Formula, System, Functional, Remark, Result
one scandium atom incorporated on the silicon sublattice of CoSi at 0.6 Å below the Co/Si-terminated (100) face, -, r²SCAN+rVV10 on rescaled rev-vdW-DF2 geometries, the same calculation in rev-vdW-DF2 missed its lab check on pure metals; the slab may have a lower magnetic state; the clean slab may be magnetic, formation energy of substitutional Sc on the Si site (referenced to the elemental solids) 0.06 eV
single Ta-for-Si substitution 2.8 Å deep in the Si/Ti-terminated C54-TiSi₂(131) slab, axes chosen so that a < b < c, rev-vdW-DF2, this method missed its lab check on pure metals, "formation energy of substitutional Ta on the Si site (referenced to the elemental solids) 1.21 eV; impurity segregation energy, E(this site) − E(same site type 4.6 Å deep) -0.32 eV"
substitutional Zr replacing one Ti atom at a depth of 2.2 Å beneath the TiN(100) surface, -, BEEF-vdW on rescaled rev-vdW-DF2 geometries, the same calculation in rev-vdW-DF2 missed its lab check on pure metals, "formation energy of substitutional Zr on the Ti site (referenced to the elemental solids) 0.67 eV; impurity segregation energy, E(this site) − E(same site type 4.2 Å deep) 0.20 eV"
single Ag dopant replacing a host atom 4.4 Å under the Ru(10-11) surface, -, rev-vdW-DF2, this method missed its lab check on pure metals, formation energy of substitutional Ag on the Ru site (referenced to the elemental solids) 1.77 eV
one niobium atom incorporated on the titanium sublattice of TiSi at 3.1 Å below the Si/Ti-terminated (210) face, cell axes ordered b < c < a, RPBE on rescaled rev-vdW-DF2 geometries, the same calculation in rev-vdW-DF2 missed its lab check on pure metals, "formation energy of substitutional Nb on the Ti site (referenced to the elemental solids) 0.11 eV; impurity segregation energy, E(this site) − E(same site type 5.1 Å deep) -0.08 eV"
Sb at an Zr site in a-Cu₅₀Zr₅₀, avg. over sites, r²SCAN, not checked against measurements; a learned potential made the glass; only 1 site gave a value, energy of substitution with Sb and Zr chemical potentials taken from the bulk elements -0.48 eV
Al-terminated NiAl(100) slab with Ag substituted at one Al site 2.9 Å below the surface, -, r²SCAN+rVV10 on rescaled rev-vdW-DF2 geometries, the same calculation in rev-vdW-DF2 missed its lab check on pure metals; the clean slab may be magnetic, formation energy of substitutional Ag on the Al site (referenced to the elemental solids) 1.56 eV
"S_Mo in MoSi₂(10-11) (hexagonal, Si termination, site depth 4.6 Å)", S displaced from the lattice site after relaxation, r²SCAN+rVV10 on rescaled rev-vdW-DF2 geometries, the same calculation in rev-vdW-DF2 missed its lab check on pure metals, "substitutional formation energy E_f (μ_S from gaseous H₂S minus H₂, μ_Mo from bulk solid Mo) 4.35 eV"
La on Cu's site in amorphous Cu50Ta50, mean over sites, r²SCAN, not checked against measurements; a learned potential made the glass; only 2 sites gave a value, energy of substitution with La and Cu chemical potentials taken from the bulk elements 2.43 eV
Si-terminated TaSi₂(10-12) slab with H substituted at one Si site 0.4 Å below the surface, "H displaced to one side of the vacant site, energy includes forming the vacancy", r²SCAN+rVV10 on rescaled rev-vdW-DF2 geometries, the same calculation in rev-vdW-DF2 missed its lab check on pure metals, "energy to substitute H for Si, with H from ½ H₂(g) and Si returned to Si(s) 0.31 eV; impurity segregation energy, E(this site) − E(same site type 4.2 Å deep) -2.15 eV"
Zn at an W site in a-W₄N, avg. over sites, r²SCAN, not checked against measurements; a learned potential made the glass, energy of substitution with Zn and W chemical potentials taken from the bulk elements 0.43 eV
Sb at an Ru site in a-Ru₅₀Ti₅₀, avg. over sites, RPBE on r²SCAN geometries, not checked against measurements; a learned potential made the glass, energy of substitution with Sb and Ru chemical potentials taken from the bulk elements 0.17 eV
La at an Ta site in a-Ta₄₀W₃₅Si₂₅, avg. over sites, r²SCAN, not checked against measurements; a learned potential made the glass; only 2 sites gave a value, energy of substitution with La and Ta chemical potentials taken from the bulk elements 3.20 eV
single Pd_Al defect in the first atomic layer of IrAl(110) (Al/Ir termination), -, RPBE on rescaled rev-vdW-DF2 geometries, the same calculation in rev-vdW-DF2 missed its lab check on pure metals, "formation energy of substitutional Pd on the Al site (referenced to the elemental solids) 2.05 eV; impurity segregation energy, E(this site) − E(same site type 4.4 Å deep) -1.00 eV"
IrSi(011) slab with one H atom substituted at the Ir site 0.8 Å below its Si-terminated surface, "b < a < c, H sits off-centre in its vacancy, formation of the vacancy included", rev-vdW-DF2, "this method missed its lab check on pure metals; metastable, as the impurity lies lower away from the site", "energy to substitute H for Ir, with H from ½ H₂(g) and Ir returned to Ir(s) 1.06 eV; impurity segregation energy, E(this site) − E(same site type 3.5 Å deep) -0.46 eV"
Ni/Si-terminated NiSi(010) with one Ni atom 3.3 Å below the surface replaced by Pt, lattice parameters b < a < c, rev-vdW-DF2, this method missed its lab check on pure metals, "ΔE for host + Pt(s) → host with Pt replacing one Ni + Ni(s, ferromagnetic) -0.18 eV; impurity segregation energy, E(this site) − E(same site type 5.0 Å deep) -0.01 eV"
"H_Al in γ-TiAl(110) (Al termination, depth 2.7 Å)", "indices of the four-atom cell, H sits at the side of the vacancy, whose formation is included", BEEF-vdW on rescaled rev-vdW-DF2 geometries, the same calculation in rev-vdW-DF2 missed its lab check on pure metals, "energy to substitute H for Al, with H from ½ H₂(g) and Al returned to Al(s) 2.31 eV; impurity segregation energy, E(this site) − E(same site type 5.5 Å deep) 0.08 eV"
single Nb dopant replacing a host atom 2.1 Å under the Cu(111) surface, -, rev-vdW-DF2, this method missed its lab check on pure metals, "formation energy of substitutional Nb on the Cu site (referenced to the elemental solids) 1.26 eV; impurity segregation energy, E(this site) − E(same site type 4.1 Å deep) 0.03 eV"
Zr in place of one Mo atom 3.0 Å below the Mo(100) surface, -, rev-vdW-DF2, this method missed its lab check on pure metals, "formation energy of substitutional Zr on the Mo site (referenced to the elemental solids) -0.24 eV; impurity segregation energy, E(this site) − E(same site type 4.6 Å deep) -0.39 eV"
Hf in place of one N atom 4.8 Å below the N-terminated ε-TaN(10-11) surface, Hf relaxes off the site, r²SCAN+rVV10 on rescaled rev-vdW-DF2 geometries, "the same calculation in rev-vdW-DF2 missed its lab check on pure metals; metastable, as a structure with a displaced host atom lies over 1 eV lower", "E_f(Hf_N) with μ_Hf from bulk Hf and μ_N = E(NH₃, g) − 3/2 E(H₂) 11.34 eV"
Sb on Ru's site in amorphous Ru72B28, mean over sites, r²SCAN, not checked against measurements; a learned potential made the glass, energy of substitution with Sb and Ru chemical potentials taken from the bulk elements 0.72 eV
Si/Ti-terminated Ti₅Si₃(0001) with one Si atom 2.6 Å below the surface replaced by Sb, -, rev-vdW-DF2, this method missed its lab check on pure metals, "E_subst for Sb replacing Si, with μ(Sb) = E(SbH₃, gas) − (3/2)E(H₂, gas) and μ(Si) = E(solid Si) per atom -0.50 eV; impurity segregation energy, E(this site) − E(same site type 5.1 Å deep) -0.03 eV"
Sn at an Pd site in a-Pd₈₀Si₂₀, avg. over sites, r²SCAN, not checked against measurements; a learned potential made the glass, energy of substitution with Sn and Pd chemical potentials taken from the bulk elements -0.04 eV
Zr on Pd's site in amorphous Pd80Si20, mean over sites, PBEsol on r²SCAN geometries, not checked against measurements; a learned potential made the glass, energy of substitution with Zr and Pd chemical potentials taken from the bulk elements -1.47 eV
one rhodium atom incorporated on the cobalt sublattice of CoAl at 2.1 Å below the Al/Co-terminated (110) face, -, r²SCAN+rVV10 on rescaled rev-vdW-DF2 geometries, the same calculation in rev-vdW-DF2 missed its lab check on pure metals; the slab may have a lower magnetic state, "ΔE for host + Rh(s) → host with Rh replacing one Co + Co(s, ferromagnetic) -1.03 eV; impurity segregation energy, E(this site) − E(same site type 4.1 Å deep) -0.04 eV"
one hydrogen atom incorporated on the silicon sublattice of CoSi₂ at 1.9 Å below the Co/Si-terminated (110) face, -, r²SCAN+rVV10 on rescaled rev-vdW-DF2 geometries, the same calculation in rev-vdW-DF2 missed its lab check on pure metals, "energy to substitute H for Si, with H from ½ H₂(g) and Si returned to Si(s) 1.75 eV; impurity segregation energy, E(this site) − E(same site type 3.8 Å deep) -0.45 eV"
Hf in place of one Si atom 5.6 Å below the Si-terminated ZrSi2(021) surface, "axes c < a < b, Hf relaxes off the site", RPBE on rescaled rev-vdW-DF2 geometries, the same calculation in rev-vdW-DF2 missed its lab check on pure metals, formation energy of substitutional Hf on the Si site (referenced to the elemental solids) 1.58 eV
As_Ni in FM Ni(100) (site depth 5.2 Å), -, rev-vdW-DF2, this method missed its lab check on pure metals, "substitution energy ΔE_sub (As source: AsH₃ gas minus 3/2 H₂, Ni sink: bulk ferromagnetic Ni) -1.34 eV"
"Ir-substituted θ-CuAl₂(001) (Al-terminated, one Al → Ir, site depth 2.3 Å)", -, BEEF-vdW on rescaled rev-vdW-DF2 geometries, the same calculation in rev-vdW-DF2 missed its lab check on pure metals, "formation energy of substitutional Ir on the Al site (referenced to the elemental solids) -0.68 eV; impurity segregation energy, E(this site) − E(same site type 4.7 Å deep) -0.03 eV"
δ-Ni₂Si(100) slab in which one Si atom 3.5 Å below the Ni-terminated surface is replaced by Sc, lattice parameters b < a < c, BEEF-vdW on rescaled rev-vdW-DF2 geometries, the same calculation in rev-vdW-DF2 missed its lab check on pure metals; the clean slab may be magnetic, formation energy of substitutional Sc on the Si site (referenced to the elemental solids) 0.78 eV
K at an Zr site in a-Zr₄₁Si₁₁N₄₈, avg. over sites, r²SCAN, not checked against measurements; a learned potential made the glass, energy of substitution with K and Zr chemical potentials taken from the bulk elements 3.94 eV
Au at an Ti site in a-Ti₄₇N₃₃O₂₀, avg. over sites, RPBE on r²SCAN geometries, not checked against measurements; a learned potential made the glass, energy of substitution with Au and Ti chemical potentials taken from the bulk elements 4.29 eV